Simulation summary

RbLiO in Cmce, no. 64 | r²SCAN+U | quadrupole coupling of ⁷Li 0.586 MHz